Calculated properties

Compound	Space group	Case	Functional	Remark	Result
Hf4Ti3N7	C2/m	-	PET-OMAD-S (machine-learned potential)	-	lowest q = 0 optical phonon frequency ν_opt (minus sign if imaginary) 110.5 cm^-1
LuSiGeNbO8	I-4m2	at 2 GPa	GGA-PBE	-	lowest q = 0 optical phonon frequency ν_opt (minus sign if imaginary) 102.3 cm^-1; average ε∞ 4.676; long-wavelength index of refraction (isotropic average) 2.162; signed birefringence (nε − nω) 0.092
CsMo2Se6	Fd-3m, no. 227	-	SevenNet-0 (machine-learned potential)	-	lowest q = 0 optical phonon frequency ν_opt (minus sign if imaginary) -46.28 cm^-1
Sc3AlN4	I4/mmm	-	GGA-PBEsol	doubtful	lowest q = 0 optical phonon frequency ν_opt (minus sign if imaginary) 91.75 cm^-1